formula & space group & system & functional & remark & formation enthalpy [eV per atom] & measured \\
\hline
InGa3As4 & Amm2 & - & PET-OMat-S (machine-learned potential) & - & -0.29 & - \\
ScMn$_6$Ge$_6$ & P6/mmm & - & DFT-PBE & - & -0.33 & - \\
Zn2SSe & P4/nmm & - & DFT (LDA) & - & -0.53 & - \\
PdNi & Pm$\bar{3}$m & - & MACE-MPA-0 (machine-learned potential) & - & 0.08 & - \\
copper(I) iodide & P3m1 & - & DFT (LDA) & doubtful: it includes the strain energy of another functional's geometry & -0.35 & CuI (F-43m): formation enthalpy = -67.8 kJ/mol (298.15 K) \\
ordered InP$_{0.25}$As$_{0.75}$ & Pmm2 & - & DFT-PBEsol & - & -0.20 & - \\
ordered CuCl$_{0.5}$Br$_{0.5}$ & P3m1 & - & DFT-PBEsol & doubtful: it includes the strain energy of another functional's geometry & -0.35 & - \\
ZrVMn & Imma & - & DFT-PBE & - & -0.19 & - \\
CoPdSi & P$\bar{6}$2m & spins ferromagnetic & DFT-PBEsol & - & -0.56 & - \\
TiV$_2$NbO$_8$ & Immm & - & DFT (LDA) & doubtful: it includes the strain energy of another functional's geometry & -2.93 & - \\
Ti$_3$Pt$_3$Ni$_2$ & Ibam & - & DFT-PBE & - & -0.76 & - \\
Hf$_2$ZrSnO$_8$ & Amm2 & - & DFT (LDA) & doubtful: it includes the strain energy of another functional's geometry & -3.34 & - \\
Hg2WO4 & I4/mmm & - & DFT-PBE & - & -1.10 & Hg2WO4 (phase not stated): formation enthalpy = -958 kJ/mol (298 K) \\
BeZn2S2Se & P3m1 & - & DFT-r2SCAN & - & -0.94 & - \\
MnMoO$_3$F$_2$ & Cmcm & - & PBE+U & - & -2.43 & - \\
In$_2$BP$_3$ & P3m1 & - & DFT (LDA) & - & 0.10 & - \\